Compound & System & Functional & Remark & Energy relative to the polar Pca21 phase [meV per formula unit] \\
\hline
tetragonal P42/nmc Hf0.5Zr0.5O2 with V substituting 6.25% of the cation sites and N substituting 3.12% of the anion sites & cell and ions relaxed to zero stress, single Hf15Zr15V2O62N2 SQS cell & HSE06 on r²SCAN+rVV10 geometries & the same calculation in r2SCAN+rVV10 missed its lab check & 25.6 \\
(La, Gd)-codoped HfO2 in the antipolar Pbca structure (6.25% and 6.25% cation substitution, respectively, with compensating vacancies at 3.12% of O sites) & cell and ions relaxed to zero stress, single Hf28La2Gd2O62 SQS cell & HSE06 on r²SCAN+rVV10 geometries & not checked against measurements & -3.7 \\
Gd-doped tetragonal (P42/nmc) ZrO2 with Gd on 6.25% of cation sites and compensating vacancies on 1.56% of O sites & cell and ions relaxed to zero stress, single Zr30Gd2O63 SQS cell & r2SCAN meta-GGA & the same calculation in r2SCAN+rVV10 missed its lab check & 4.5 \\
Ba-doped tetragonal (P42/nmc) HfO2 with Ba on 3.12% of cation sites and compensating vacancies on 1.56% of O sites & cell and ions relaxed to zero stress, single Hf31BaO63 SQS cell & r²SCAN+rVV10 & this method missed its lab check; the tetragonal cell is distorted, and is tetragonal only on average & 56.7 \\
Co:HfO2 in the non-polar Pbcn phase, with Co on 9.38% of cation sites and compensating V_O on 4.69% of O sites & cell and ions relaxed to zero stress, single Hf29Co3O61 SQS cell & r2SCAN meta-GGA & not checked against measurements & 80.3 \\
antipolar orthorhombic (Pbca) Hf0.5Zr0.5O2 with La on 3.12% of the cation sites and Ta on 3.12% of the cation sites & stress-free, one quasi-random Hf15Zr15LaTaO64 cell & DFT (PBEsol) & not checked against measurements & -14.2 \\
antipolar orthorhombic (Pbca) Hf0.5Zr0.5O2 with Ge on 3.12% of the cation sites & stress-free, one quasi-random Zr16Hf15GeO64 cell & DFT (PBEsol) & not checked against measurements & -1.9 \\
tetragonal (P42/nmc) ZrO2 with La on 6.25% of the cation sites, Ge on 3.12% of the cation sites and compensating vacancies on 1.56% of the O sites & stress-free, one quasi-random Zr29La2GeO63 cell & HSE06 on r²SCAN+rVV10 geometries & the same calculation in r2SCAN+rVV10 missed its lab check & -29.1 \\